Relaxed structures from a DFT study of these cases:
- a 2-atom Sb cluster on Pt(111)
- a single Sb adatom on Pt(111)
- a 3-atom Sb cluster on Pt(111)
- a 4-atom Sb cluster on Pt(111)
- a 5-atom Sb cluster on Pt(111)
- a 6-atom Sb cluster on Pt(111)

They can include metastable forms and reference structures, such as a clean host or a free molecule. Learned potentials proposed many of the starting structures, and made any amorphous part.

A slab (Pt64Sb5), relaxed in PBEsol with the first 32 atoms held:
69
Lattice="11.0829 0 0 5.5415 9.5981 0 0 0 25.2529" pbc="T T F"
Pt 1.386 0.799 1.996
Pt 4.156 0.799 1.996
Pt 6.927 0.799 1.996
Pt 9.698 0.799 1.996
Pt 2.771 3.199 1.996
Pt 5.542 3.199 1.996
Pt 8.312 3.199 1.996
Pt 11.083 3.199 1.996
Pt 4.156 5.599 1.996
Pt 6.927 5.599 1.996
Pt 9.698 5.599 1.996
Pt 12.469 5.599 1.996
Pt 5.542 7.998 1.996
Pt 8.312 7.998 1.996
Pt 11.083 7.998 1.996
Pt 13.853 7.998 1.996
Pt 2.771 1.6 4.258
Pt 5.542 1.6 4.258
Pt 8.312 1.6 4.258
Pt 11.083 1.6 4.258
Pt 4.156 4 4.258
Pt 6.927 4 4.258
Pt 9.698 4 4.258
Pt 12.469 4 4.258
Pt 5.542 6.399 4.258
Pt 8.312 6.399 4.258
Pt 11.083 6.399 4.258
Pt 13.853 6.399 4.258
Pt 6.927 8.799 4.258
Pt 9.698 8.799 4.258
Pt 12.469 8.799 4.258
Pt 15.239 8.799 4.258
Pt 8.323 0.017 6.499
Pt 11.08 0.003 6.516
Pt 1.387 2.402 6.523
Pt 4.174 2.414 6.515
Pt 6.925 2.405 6.529
Pt 9.707 2.404 6.54
Pt 5.565 4.793 6.545
Pt 11.064 4.782 6.539
Pt 13.854 4.804 6.498
Pt 4.164 7.193 6.498
Pt 6.926 7.183 6.533
Pt 9.688 7.178 6.516
Pt 12.467 7.186 6.49
Pt 8.299 9.587 6.489
Pt 11.09 9.591 6.487
Pt 8.311 4.804 6.557
Pt 6.898 0.678 8.798
Pt 9.619 0.724 8.843
Pt 1.465 0.762 8.821
Pt 4.153 0.77 8.763
Pt 2.787 3.191 8.784
Pt 8.335 3.21 8.818
Pt 12.529 5.645 8.789
Pt 4.082 5.655 8.786
Pt 5.518 8.011 8.79
Pt 11.081 7.991 8.772
Pt 13.837 7.998 8.772
Pt 8.321 8.074 8.807
Pt 5.501 3.112 8.906
Pt 11.101 3.145 8.898
Pt 6.868 5.592 8.919
Pt 9.722 5.601 8.903
Sb 11.103 1.344 10.839
Sb 7.119 2.191 10.844
Sb 5.261 4.842 10.891
Sb 11.308 4.851 10.877
Sb 8.299 6.586 10.879

A slab (Pt64Sb5), relaxed in RPBE with the first 32 atoms held:
69
Lattice="11.2939 0 0 5.6469 9.7808 0 0 0 25.7336" pbc="T T F"
Pt 1.412 0.815 2.034
Pt 4.235 0.815 2.034
Pt 7.059 0.815 2.034
Pt 9.883 0.815 2.034
Pt 2.824 3.26 2.034
Pt 5.647 3.26 2.034
Pt 8.471 3.26 2.034
Pt 11.294 3.26 2.034
Pt 4.235 5.705 2.034
Pt 7.059 5.705 2.034
Pt 9.883 5.705 2.034
Pt 12.706 5.705 2.034
Pt 5.647 8.15 2.034
Pt 8.471 8.15 2.034
Pt 11.294 8.15 2.034
Pt 14.117 8.15 2.034
Pt 2.824 1.631 4.339
Pt 5.647 1.631 4.339
Pt 8.471 1.631 4.339
Pt 11.294 1.631 4.339
Pt 4.235 4.076 4.339
Pt 7.059 4.076 4.339
Pt 9.883 4.076 4.339
Pt 12.706 4.076 4.339
Pt 5.647 6.521 4.339
Pt 8.471 6.521 4.339
Pt 11.294 6.521 4.339
Pt 14.117 6.521 4.339
Pt 7.059 8.966 4.339
Pt 9.883 8.966 4.339
Pt 12.706 8.966 4.339
Pt 15.529 8.966 4.339
Pt 2.824 0.006 6.594
Pt 5.683 0.03 6.636
Pt 11.26 0.03 6.637
Pt 4.248 2.449 6.595
Pt 12.695 2.449 6.595
Pt 8.472 4.843 6.641
Pt 5.647 4.892 6.607
Pt 11.296 4.892 6.607
Pt 14.118 4.914 6.599
Pt 7.044 7.336 6.585
Pt 9.898 7.336 6.585
Pt 7.086 2.426 6.707
Pt 9.858 2.425 6.708
Pt 12.735 7.392 6.656
Pt 15.501 7.392 6.656
Pt 8.472 0.035 6.789
Pt 1.463 0.837 8.923
Pt 4.189 0.837 8.922
Pt 2.826 3.281 8.914
Pt 5.546 3.327 8.929
Pt 11.4 3.327 8.929
Pt 4.239 5.716 8.92
Pt 7.067 5.748 8.92
Pt 9.878 5.749 8.92
Pt 12.706 5.716 8.92
Pt 5.762 8.141 8.921
Pt 11.184 8.14 8.921
Pt 8.473 8.161 8.917
Pt 6.994 0.844 9.23
Pt 9.952 0.843 9.235
Pt 8.474 3.371 9.178
Pt 14.12 8.074 9.181
Sb 6.789 2.72 11.164
Sb 10.158 2.724 11.166
Sb 12.432 8.733 11.156
Sb 15.807 8.726 11.157
Sb 8.479 0.829 12.888

A slab (Pt64Sb5), relaxed in PBEsol with the first 32 atoms held:
69
Lattice="11.0829 0 0 5.5415 9.5981 0 0 0 25.2529" pbc="T T F"
Pt 1.386 0.799 1.996
Pt 4.156 0.799 1.996
Pt 6.927 0.799 1.996
Pt 9.698 0.799 1.996
Pt 2.771 3.199 1.996
Pt 5.542 3.199 1.996
Pt 8.312 3.199 1.996
Pt 11.083 3.199 1.996
Pt 4.156 5.599 1.996
Pt 6.927 5.599 1.996
Pt 9.698 5.599 1.996
Pt 12.469 5.599 1.996
Pt 5.542 7.998 1.996
Pt 8.312 7.998 1.996
Pt 11.083 7.998 1.996
Pt 13.853 7.998 1.996
Pt 2.771 1.6 4.258
Pt 5.542 1.6 4.258
Pt 8.312 1.6 4.258
Pt 11.083 1.6 4.258
Pt 4.156 4 4.258
Pt 6.927 4 4.258
Pt 9.698 4 4.258
Pt 12.469 4 4.258
Pt 5.542 6.399 4.258
Pt 8.312 6.399 4.258
Pt 11.083 6.399 4.258
Pt 13.853 6.399 4.258
Pt 6.927 8.799 4.258
Pt 9.698 8.799 4.258
Pt 12.469 8.799 4.258
Pt 15.239 8.799 4.258
Pt 2.77 0.001 6.482
Pt 5.566 0.023 6.514
Pt 11.058 0.023 6.514
Pt 4.161 2.401 6.477
Pt 12.463 2.401 6.477
Pt 5.539 4.804 6.487
Pt 8.312 4.759 6.519
Pt 11.085 4.803 6.487
Pt 13.853 4.816 6.486
Pt 6.918 7.195 6.468
Pt 9.705 7.195 6.468
Pt 12.491 7.242 6.53
Pt 15.215 7.242 6.529
Pt 8.312 0.026 6.637
Pt 6.945 2.384 6.57
Pt 9.679 2.384 6.57
Pt 5.647 7.976 8.748
Pt 10.975 7.975 8.748
Pt 1.426 0.814 8.764
Pt 4.112 0.814 8.764
Pt 2.769 3.213 8.76
Pt 5.438 3.26 8.755
Pt 11.183 3.259 8.754
Pt 4.154 5.606 8.765
Pt 6.931 5.627 8.765
Pt 9.691 5.627 8.765
Pt 12.467 5.606 8.765
Pt 8.311 8.001 8.759
Pt 6.871 0.821 9.002
Pt 9.75 0.821 9.003
Pt 8.311 3.292 8.965
Pt 13.852 7.927 8.976
Sb 6.662 2.641 10.947
Sb 9.959 2.644 10.947
Sb 12.198 8.587 10.942
Sb 15.507 8.585 10.941
Sb 8.314 0.807 12.655

A slab (Pt64Sb6), relaxed in r2SCAN+rVV10 with the first 32 atoms held:
70
Lattice="11.1036 0 0 5.5518 9.616 0 0 0 25.3" pbc="T T F"
Pt 1.388 0.801 2
Pt 4.164 0.801 2
Pt 6.94 0.801 2
Pt 9.716 0.801 2
Pt 2.776 3.205 2
Pt 5.552 3.205 2
Pt 8.328 3.205 2
Pt 11.104 3.205 2
Pt 4.164 5.609 2
Pt 6.94 5.609 2
Pt 9.716 5.609 2
Pt 12.492 5.609 2
Pt 5.552 8.013 2
Pt 8.328 8.013 2
Pt 11.104 8.013 2
Pt 13.879 8.013 2
Pt 2.776 1.603 4.266
Pt 5.552 1.603 4.266
Pt 8.328 1.603 4.266
Pt 11.104 1.603 4.266
Pt 4.164 4.007 4.266
Pt 6.94 4.007 4.266
Pt 9.716 4.007 4.266
Pt 12.492 4.007 4.266
Pt 5.552 6.411 4.266
Pt 8.328 6.411 4.266
Pt 11.104 6.411 4.266
Pt 13.879 6.411 4.266
Pt 6.94 8.815 4.266
Pt 9.716 8.815 4.266
Pt 12.492 8.815 4.266
Pt 15.267 8.815 4.266
Pt 5.537 0 6.501
Pt 1.407 2.407 6.528
Pt 4.13 2.413 6.545
Pt 6.921 2.404 6.494
Pt 9.728 2.394 6.503
Pt 5.546 4.829 6.545
Pt 8.319 4.793 6.533
Pt 11.101 4.832 6.516
Pt 9.676 7.21 6.544
Pt 8.309 9.577 6.544
Pt 13.87 9.589 6.532
Pt 16.636 9.596 6.548
Pt 2.785 4.819 6.558
Pt 4.168 7.207 6.613
Pt 6.914 7.213 6.578
Pt 12.519 7.208 6.559
Pt 4.131 0.773 8.816
Pt 6.82 0.82 8.792
Pt 9.725 0.812 8.831
Pt 1.367 0.868 8.798
Pt 5.613 3.148 8.783
Pt 8.308 3.157 8.842
Pt 11.002 3.167 8.81
Pt 9.767 5.541 8.83
Pt 11.074 8.02 8.783
Pt 4.144 5.555 8.947
Pt 6.909 5.553 8.867
Pt 12.475 5.689 8.885
Pt 2.716 3.148 8.953
Pt 5.54 8.009 8.982
Pt 8.392 7.991 8.973
Pt 13.783 8.062 9
Sb 8.225 0.468 10.871
Sb 4.364 3.751 10.907
Sb 12.188 4.092 10.869
Sb 8.382 6.114 10.89
Sb 7.002 9.082 10.922
Sb 15.205 7.163 11.014

A slab (Pt64Sb6, net moment 4.8 μB), relaxed in r2SCAN+rVV10 with the first 32 atoms held:
70
Lattice="11.1036 0 0 5.5518 9.616 0 0 0 25.3" pbc="T T F"
Pt 1.388 0.801 2
Pt 4.164 0.801 2
Pt 6.94 0.801 2
Pt 9.716 0.801 2
Pt 2.776 3.205 2
Pt 5.552 3.205 2
Pt 8.328 3.205 2
Pt 11.104 3.205 2
Pt 4.164 5.609 2
Pt 6.94 5.609 2
Pt 9.716 5.609 2
Pt 12.492 5.609 2
Pt 5.552 8.013 2
Pt 8.328 8.013 2
Pt 11.104 8.013 2
Pt 13.879 8.013 2
Pt 2.776 1.603 4.266
Pt 5.552 1.603 4.266
Pt 8.328 1.603 4.266
Pt 11.104 1.603 4.266
Pt 4.164 4.007 4.266
Pt 6.94 4.007 4.266
Pt 9.716 4.007 4.266
Pt 12.492 4.007 4.266
Pt 5.552 6.411 4.266
Pt 8.328 6.411 4.266
Pt 11.104 6.411 4.266
Pt 13.879 6.411 4.266
Pt 6.94 8.815 4.266
Pt 9.716 8.815 4.266
Pt 12.492 8.815 4.266
Pt 15.267 8.815 4.266
Pt 1.388 2.397 6.492
Pt 4.173 2.399 6.524
Pt 9.707 2.399 6.524
Pt 2.794 4.805 6.5
Pt 11.086 4.806 6.5
Pt 4.161 7.2 6.532
Pt 6.94 7.198 6.548
Pt 9.719 7.2 6.532
Pt 12.491 7.209 6.512
Pt 8.348 9.59 6.501
Pt 16.636 9.591 6.501
Pt 5.58 0.011 6.573
Pt 8.3 0.011 6.574
Pt 6.94 2.399 6.582
Pt 5.577 4.801 6.574
Pt 8.302 4.801 6.575
Pt 1.388 0.811 8.781
Pt 4.071 0.759 8.813
Pt 9.809 0.759 8.813
Pt 2.732 3.186 8.809
Pt 11.148 3.186 8.809
Pt 4.062 5.539 8.834
Pt 9.818 5.538 8.833
Pt 12.492 5.572 8.787
Pt 11.125 7.97 8.822
Pt 13.859 7.971 8.821
Pt 5.525 3.231 8.87
Pt 8.355 3.231 8.871
Pt 5.548 8.065 8.851
Pt 8.332 8.065 8.851
Pt 6.94 0.73 9.036
Pt 6.94 5.603 9.001
Sb 8.624 1.65 10.887
Sb 5.256 1.651 10.886
Sb 5.23 6.502 10.868
Sb 8.651 6.502 10.869
Sb 6.949 4.068 12.612
Sb 6.993 4.099 15.158

A slab (Pt64Sb6), relaxed in r2SCAN+rVV10 with the first 32 atoms held:
70
Lattice="11.1036 0 0 5.5518 9.616 0 0 0 25.3" pbc="T T F"
Pt 1.388 0.801 2
Pt 4.164 0.801 2
Pt 6.94 0.801 2
Pt 9.716 0.801 2
Pt 2.776 3.205 2
Pt 5.552 3.205 2
Pt 8.328 3.205 2
Pt 11.104 3.205 2
Pt 4.164 5.609 2
Pt 6.94 5.609 2
Pt 9.716 5.609 2
Pt 12.492 5.609 2
Pt 5.552 8.013 2
Pt 8.328 8.013 2
Pt 11.104 8.013 2
Pt 13.879 8.013 2
Pt 2.776 1.603 4.266
Pt 5.552 1.603 4.266
Pt 8.328 1.603 4.266
Pt 11.104 1.603 4.266
Pt 4.164 4.007 4.266
Pt 6.94 4.007 4.266
Pt 9.716 4.007 4.266
Pt 12.492 4.007 4.266
Pt 5.552 6.411 4.266
Pt 8.328 6.411 4.266
Pt 11.104 6.411 4.266
Pt 13.879 6.411 4.266
Pt 6.94 8.815 4.266
Pt 9.716 8.815 4.266
Pt 12.492 8.815 4.266
Pt 15.267 8.815 4.266
Pt 2.776 0.008 6.489
Pt 5.551 0.015 6.499
Pt 8.325 0.009 6.489
Pt 1.393 2.398 6.469
Pt 9.708 2.399 6.469
Pt 4.196 2.451 6.545
Pt 6.905 2.452 6.545
Pt 2.813 4.832 6.543
Pt 8.287 4.832 6.543
Pt 11.102 4.811 6.489
Pt 9.7 7.211 6.487
Pt 12.504 7.212 6.487
Pt 5.551 9.561 6.533
Pt 4.193 7.187 6.612
Pt 6.906 7.186 6.613
Pt 5.549 4.83 6.695
Pt 2.66 3.161 8.743
Pt 8.437 3.16 8.745
Pt 1.372 0.824 8.786
Pt 4.164 0.812 8.787
Pt 6.932 0.811 8.785
Pt 9.723 0.825 8.785
Pt 11.1 3.206 8.78
Pt 9.754 5.619 8.787
Pt 12.444 5.619 8.786
Pt 11.1 8.026 8.784
Pt 8.443 8.084 8.75
Pt 13.757 8.083 8.75
Pt 5.551 3.125 9.074
Pt 4.115 5.639 9.103
Pt 6.98 5.646 9.105
Pt 5.545 8.116 9.061
Sb 3.809 3.781 10.935
Sb 7.29 3.792 10.936
Sb 7.279 7.502 10.945
Sb 14.916 7.49 10.945
Sb 5.549 4.318 13.362
Sb 5.551 6.98 13.39

A slab (Pt64Sb6), relaxed in RPBE with the first 32 atoms held:
70
Lattice="11.2939 0 0 5.6469 9.7808 0 0 0 25.7336" pbc="T T F"
Pt 1.412 0.815 2.034
Pt 4.235 0.815 2.034
Pt 7.059 0.815 2.034
Pt 9.883 0.815 2.034
Pt 2.824 3.26 2.034
Pt 5.647 3.26 2.034
Pt 8.471 3.26 2.034
Pt 11.294 3.26 2.034
Pt 4.235 5.705 2.034
Pt 7.059 5.705 2.034
Pt 9.883 5.705 2.034
Pt 12.706 5.705 2.034
Pt 5.647 8.15 2.034
Pt 8.471 8.15 2.034
Pt 11.294 8.15 2.034
Pt 14.117 8.15 2.034
Pt 2.824 1.631 4.339
Pt 5.647 1.631 4.339
Pt 8.471 1.631 4.339
Pt 11.294 1.631 4.339
Pt 4.235 4.076 4.339
Pt 7.059 4.076 4.339
Pt 9.883 4.076 4.339
Pt 12.706 4.076 4.339
Pt 5.647 6.521 4.339
Pt 8.471 6.521 4.339
Pt 11.294 6.521 4.339
Pt 14.117 6.521 4.339
Pt 7.059 8.966 4.339
Pt 9.883 8.966 4.339
Pt 12.706 8.966 4.339
Pt 15.529 8.966 4.339
Pt 5.644 0.005 6.605
Pt 9.905 2.437 6.612
Pt 1.44 2.45 6.64
Pt 7.046 2.451 6.605
Pt 8.472 4.884 6.639
Pt 11.299 4.916 6.627
Pt 14.122 9.759 6.641
Pt 4.211 2.463 6.652
Pt 2.841 4.905 6.665
Pt 5.65 4.916 6.657
Pt 4.25 7.335 6.716
Pt 7.043 7.34 6.687
Pt 9.853 7.338 6.652
Pt 12.744 7.334 6.661
Pt 8.46 9.747 6.65
Pt 5.639 9.765 6.66
Pt 4.225 0.796 8.947
Pt 6.955 0.842 8.941
Pt 5.727 3.207 8.943
Pt 11.285 8.166 8.917
Pt 9.914 0.836 8.989
Pt 1.414 0.888 8.952
Pt 8.47 3.216 8.969
Pt 11.209 3.225 8.96
Pt 7.048 5.649 9.019
Pt 9.955 5.642 8.984
Pt 12.706 5.794 9.027
Pt 2.784 3.205 9.105
Pt 4.234 5.659 9.091
Pt 8.562 8.141 9.119
Pt 5.657 8.152 9.129
Pt 14.036 8.202 9.144
Sb 8.382 0.436 11.043
Sb 12.427 4.173 11.036
Sb 4.444 3.859 11.085
Sb 8.54 6.254 11.062
Sb 7.132 9.224 11.1
Sb 15.489 7.298 11.191

A slab (Pt64Sb6), relaxed in PBEsol with the first 32 atoms held:
70
Lattice="11.0829 0 0 5.5415 9.5981 0 0 0 25.2529" pbc="T T F"
Pt 1.386 0.799 1.996
Pt 4.156 0.799 1.996
Pt 6.927 0.799 1.996
Pt 9.698 0.799 1.996
Pt 2.771 3.199 1.996
Pt 5.542 3.199 1.996
Pt 8.312 3.199 1.996
Pt 11.083 3.199 1.996
Pt 4.156 5.599 1.996
Pt 6.927 5.599 1.996
Pt 9.698 5.599 1.996
Pt 12.469 5.599 1.996
Pt 5.542 7.998 1.996
Pt 8.312 7.998 1.996
Pt 11.083 7.998 1.996
Pt 13.853 7.998 1.996
Pt 2.771 1.6 4.258
Pt 5.542 1.6 4.258
Pt 8.312 1.6 4.258
Pt 11.083 1.6 4.258
Pt 4.156 4 4.258
Pt 6.927 4 4.258
Pt 9.698 4 4.258
Pt 12.469 4 4.258
Pt 5.542 6.399 4.258
Pt 8.312 6.399 4.258
Pt 11.083 6.399 4.258
Pt 13.853 6.399 4.258
Pt 6.927 8.799 4.258
Pt 9.698 8.799 4.258
Pt 12.469 8.799 4.258
Pt 15.239 8.799 4.258
Pt 5.538 0.006 6.49
Pt 1.411 2.406 6.51
Pt 4.14 2.41 6.527
Pt 6.922 2.404 6.487
Pt 9.714 2.398 6.491
Pt 2.785 4.811 6.531
Pt 5.548 4.816 6.521
Pt 8.319 4.79 6.52
Pt 11.088 4.821 6.501
Pt 9.678 7.201 6.527
Pt 12.496 7.203 6.53
Pt 5.54 9.587 6.523
Pt 8.31 9.571 6.527
Pt 13.856 9.583 6.514
Pt 4.168 7.2 6.569
Pt 6.921 7.201 6.55
Pt 4.151 0.787 8.796
Pt 6.836 0.827 8.772
Pt 9.738 0.823 8.797
Pt 1.394 0.871 8.779
Pt 5.618 3.152 8.774
Pt 8.316 3.162 8.822
Pt 11.013 3.174 8.785
Pt 9.77 5.547 8.812
Pt 6.916 5.55 8.829
Pt 12.475 5.685 8.836
Pt 11.079 8.018 8.764
Pt 2.741 3.155 8.9
Pt 4.157 5.563 8.877
Pt 5.557 8.001 8.907
Pt 8.399 7.993 8.921
Pt 13.788 8.05 8.933
Sb 8.256 0.433 10.846
Sb 12.215 4.106 10.842
Sb 4.35 3.815 10.887
Sb 8.366 6.138 10.867
Sb 6.981 9.032 10.898
Sb 4.135 7.164 10.97

A slab (Pt64Sb6), relaxed in RPBE with the first 32 atoms held:
70
Lattice="11.2939 0 0 5.6469 9.7808 0 0 0 25.7336" pbc="T T F"
Pt 1.412 0.815 2.034
Pt 4.235 0.815 2.034
Pt 7.059 0.815 2.034
Pt 9.883 0.815 2.034
Pt 2.824 3.26 2.034
Pt 5.647 3.26 2.034
Pt 8.471 3.26 2.034
Pt 11.294 3.26 2.034
Pt 4.235 5.705 2.034
Pt 7.059 5.705 2.034
Pt 9.883 5.705 2.034
Pt 12.706 5.705 2.034
Pt 5.647 8.15 2.034
Pt 8.471 8.15 2.034
Pt 11.294 8.15 2.034
Pt 14.117 8.15 2.034
Pt 2.824 1.631 4.339
Pt 5.647 1.631 4.339
Pt 8.471 1.631 4.339
Pt 11.294 1.631 4.339
Pt 4.235 4.076 4.339
Pt 7.059 4.076 4.339
Pt 9.883 4.076 4.339
Pt 12.706 4.076 4.339
Pt 5.647 6.521 4.339
Pt 8.471 6.521 4.339
Pt 11.294 6.521 4.339
Pt 14.117 6.521 4.339
Pt 7.059 8.966 4.339
Pt 9.883 8.966 4.339
Pt 12.706 8.966 4.339
Pt 15.529 8.966 4.339
Pt 1.412 2.435 6.596
Pt 4.249 2.438 6.635
Pt 9.869 2.438 6.635
Pt 2.845 4.888 6.606
Pt 11.273 4.888 6.606
Pt 4.236 7.324 6.64
Pt 9.882 7.324 6.64
Pt 12.706 7.334 6.616
Pt 8.493 9.754 6.614
Pt 16.919 9.754 6.614
Pt 5.674 0.012 6.682
Pt 8.444 0.012 6.682
Pt 7.059 2.443 6.692
Pt 5.674 4.884 6.686
Pt 8.444 4.884 6.686
Pt 7.059 7.322 6.664
Pt 1.412 0.821 8.92
Pt 2.777 3.24 8.944
Pt 11.341 3.24 8.944
Pt 12.706 5.666 8.923
Pt 4.14 0.771 8.975
Pt 9.978 0.771 8.974
Pt 5.617 3.287 9.023
Pt 8.5 3.287 9.024
Pt 4.127 5.635 8.984
Pt 9.99 5.635 8.984
Pt 11.316 8.104 8.959
Pt 14.096 8.104 8.959
Pt 5.642 8.201 9.009
Pt 8.476 8.201 9.009
Pt 7.059 0.734 9.184
Pt 7.059 5.684 9.16
Sb 5.34 6.601 11.044
Sb 8.778 6.6 11.044
Sb 5.369 1.686 11.062
Sb 8.749 1.686 11.062
Sb 7.074 4.155 13.112
Sb 7.131 4.164 15.67

A slab (Pt64Sb6), relaxed in PBEsol with the first 32 atoms held:
70
Lattice="11.0829 0 0 5.5415 9.5981 0 0 0 25.2529" pbc="T T F"
Pt 1.386 0.799 1.996
Pt 4.156 0.799 1.996
Pt 6.927 0.799 1.996
Pt 9.698 0.799 1.996
Pt 2.771 3.199 1.996
Pt 5.542 3.199 1.996
Pt 8.312 3.199 1.996
Pt 11.083 3.199 1.996
Pt 4.156 5.599 1.996
Pt 6.927 5.599 1.996
Pt 9.698 5.599 1.996
Pt 12.469 5.599 1.996
Pt 5.542 7.998 1.996
Pt 8.312 7.998 1.996
Pt 11.083 7.998 1.996
Pt 13.853 7.998 1.996
Pt 2.771 1.6 4.258
Pt 5.542 1.6 4.258
Pt 8.312 1.6 4.258
Pt 11.083 1.6 4.258
Pt 4.156 4 4.258
Pt 6.927 4 4.258
Pt 9.698 4 4.258
Pt 12.469 4 4.258
Pt 5.542 6.399 4.258
Pt 8.312 6.399 4.258
Pt 11.083 6.399 4.258
Pt 13.853 6.399 4.258
Pt 6.927 8.799 4.258
Pt 9.698 8.799 4.258
Pt 12.469 8.799 4.258
Pt 15.239 8.799 4.258
Pt 1.386 2.393 6.482
Pt 4.163 2.393 6.508
Pt 9.691 2.393 6.508
Pt 2.783 4.796 6.487
Pt 5.56 4.796 6.543
Pt 8.294 4.796 6.543
Pt 11.071 4.796 6.487
Pt 4.153 7.191 6.517
Pt 6.927 7.191 6.528
Pt 9.701 7.191 6.517
Pt 12.469 7.197 6.501
Pt 8.328 9.579 6.49
Pt 16.608 9.579 6.49
Pt 5.564 0.007 6.551
Pt 8.29 0.007 6.552
Pt 6.927 2.393 6.555
Pt 1.386 0.81 8.759
Pt 4.073 0.761 8.795
Pt 9.781 0.761 8.795
Pt 2.731 3.181 8.781
Pt 5.516 3.227 8.825
Pt 8.338 3.227 8.826
Pt 11.123 3.181 8.781
Pt 4.059 5.537 8.802
Pt 9.795 5.537 8.802
Pt 12.469 5.566 8.763
Pt 5.539 8.05 8.824
Pt 8.315 8.05 8.824
Pt 11.101 7.959 8.799
Pt 13.836 7.959 8.799
Pt 6.927 5.589 8.927
Pt 6.927 0.729 8.973
Sb 5.256 6.469 10.847
Sb 8.598 6.469 10.847
Sb 5.283 1.665 10.866
Sb 8.57 1.662 10.867
Sb 6.93 4.074 12.487
Sb 6.97 4.1 15.04
